Formula & Symmetry & Method & Optimally tuned short-range exact-exchange fraction [%] & Wannier function spread (tuning orbital) [Å²] \\
\hline
BaGe$_7$N$_{10}$ & Pc & an optimally tuned hybrid (PBE-based) & 21.4 & 1.65 \\
B-tantalum pentoxide & - & an optimally tuned hybrid (PBE-based) & 24.7 & 1.06 \\
BaS$_2$ (barium disulfide) & C2/c & an optimally tuned hybrid (PBE-based) & 41.6 & 4.53 \\
GaInTeSe & P-6m2 & an optimally tuned hybrid (PBE-based) & 31.2 & 3.51 \\